compound & space group & case & functional & remark & result \\
\hline
Pca2₁ HfO$_{2}$ with 6.25% Y on cation sites and 3.12% F on anion sites & - & fully relaxed (zero stress), one Hf$_{30}$Y$_{2}$O$_{62}$F$_{2}$ SQS realization, single ferroelectric domain, Voigt axes 1 ∥ long lattice vector and 3 ∥ P counted from fluorite & r2SCAN+rVV10 & not checked against measurements & e$_{33}$ -1.37 C/m²; e$_{31}$ -1.50 C/m²; e$_{32}$ -1.41 C/m²; e$_{15}$ -0.24 C/m²; e$_{24}$ 0.62 C/m² \\
substitutional Cu on the Ta site in amorphous Ta$_{2}$N & - & avg. over sites & r²SCAN & not checked against measurements; a learned potential made the glass; some hops differ from the host atom's; only 1 site gave a value; sites were chosen for an easy hop of the host's atom & impurity–vacancy binding energy with a neighboring V_Ta (positive values mean attraction) -0.13 eV; activation energy of the vacancy hop relative to that of Ta itself (difference in barriers minus vacancy binding) -0.32 eV \\
the gas-phase dissociative ionization e⁻ + BH2(tBu) → BH2⁺ + tBu + 2 e⁻ & - & - & PBE0-D3(BJ)//ωB97X-D3(BJ) & not checked against measurements & thermochemical onset at 0 K 12.31 eV \\
amorphous InGaZnO4 (cooled at 270 K/ps) & - & O atom (bonded to 2 In and 2 Zn; to 2 In and 1 Zn without the defect; 2.42 Å from the defect) at interstitial H (charge -1; as a hydroxyl; nearest metals Zn at 2.4 Å, Zn at 2.4 Å, In at 2.5 Å, Ga at 2.6 Å and In at 2.6 Å) & HSE06 on r2SCAN geometries & such values missed their lab check; a learned potential made the glass; metals trap two of the electrons, and in HSE06 such forms are almost never as stable as charge +1 & ¹⁷O quadrupolar coupling constant C_Q 2.60 MHz \\
Ta(CH$_{3}$)$_{3}$(NH$_{3}$)Cl$_{2}$* → Ta(CH$_{3}$)$_{3}$Cl$_{2}$* + NH$_{3}$* on TaN(10$\bar{1}$1) (ε phase, N-term.) & - & - & optB88-vdW//rev-vdW-DF2 & the same calculation in rev-vdW-DF2 missed its lab check; the barrier may be far too high, as the path may not begin at the reactant's lowest pose & energy barrier for the surface reaction from the adsorbed initial state 1.01 eV \\
amorphous In-Ga-Zn oxide (In:Ga:Zn = 5:1:6) & - & In atom (bonded to 5 O; to 6 O without the defect; 3.44 Å from the defect) at an O vacancy (charge +2; the missing O was bonded to 1 In, 1 Ga and 1 Zn; nearest metals Zn at 2.4 Å, Ga at 2.7 Å, In at 2.8 Å, Zn at 3.2 Å and Zn at 3.3 Å) & r²SCAN & such values missed their lab check, which had only other elements; a learned potential made the glass; the sign means little, as η is near 1 & ¹¹⁵In quadrupolar coupling constant C_Q -204 MHz; asymmetry parameter η of the electric field gradient tensor 0.94 \\
Al(CH$_{3}$CH(CH$_{2}$)CH$_{3}$)2 + ScCl$_{3}$ → Al(CH$_{3}$CH(CH$_{2}$)CH$_{3}$)2Cl + ScCl$_{2}$ (all species adsorbed, Al$_{3}$Sc(111), Al/Sc termination) & - & - & harmonic transition-state theory on optB88-vdW//rev-vdW-DF2 & the same calculation in rev-vdW-DF2 missed its lab check on barriers & log10 of the forward rate constant in s⁻¹ at 200 °C, per site at unit coverages 1.5; log10 of the forward rate constant in s⁻¹ at 300 °C, per site at unit coverages 3.5; log10 of the forward rate constant in s⁻¹ at 400 °C, per site at unit coverages 4.9; base-10 logarithm of the per-site reverse rate constant in s⁻¹ at 300 °C and unit coverages 10.3 \\
gaseous AlH2(NH2)⁻ & - & doublet, anion of: amidodihydridoaluminium & ωB97X-D3(BJ) & the ion is at best metastable & Al Hirshfeld charge -0.17 e; Hirshfeld partial charge of each terminal H ligand at the Al center -0.24 e; net Hirshfeld charge on the amido (NH2) group -0.35 e; Hirshfeld spin on Al 0.82; Hirshfeld spin population on each terminal H atom bonded to the central Al 0.05; Hirshfeld spin population ρ$_{s}$(amido) 0.09 \\
InP & F-43m & coherent twin boundary on (111), a rotation twin, under 2% tensile biaxial strain in the plane, repeated every 34 Å & r²SCAN & not checked against measurements; a shift away from the gap comes only from the repetition & computed bandgap narrowing -0.016 eV; valence-band offset relative to the perfect crystal (positive when the edge is higher) -0.005 eV; conduction band minimum relative to that of the pristine bulk 0.011 eV \\
antipolar Pbca phase of Hf$_{0.5}$Zr$_{0.5}$O$_{2}$ with uncompensated oxygen vacancies at 3.12% of the oxygen sites & - & relaxed lattice parameters and positions (zero stress), one Hf$_{16}$Zr$_{16}$O$_{62}$ SQS, no configurational averaging & r2SCAN+rVV10 & - & average Bader charge per Hf atom 2.72 e; average Bader charge per Zr atom 2.55 e; average Bader charge per O atom -1.36 e \\
bare Mo(110) & - & ordered monolayer of the carboxylic acid C3H6O2 (R-COOH → RCOO* + ½ H2, R = ethyl), 4.09 molecules per nm², 2 per cell & r2SCAN+rVV10 on rev-vdW-DF2 geometries & not checked against measurements; a carboxylate has bent over, and binds through its carbon too & per-molecule reaction energy ΔE$_{r}$ (from the uncoated surface and gaseous reactant, ΔE$_{r}$ < 0 favorable) -2.51 eV \\
gas-phase dissociative ionization e⁻ + InH(NMe2) → In(NMe2) + H⁺ + 2 e⁻ & - & - & r2SCAN-D4//ωB97X-D3(BJ) & not checked against measurements & thermochemical onset at 0 K 14.79 eV \\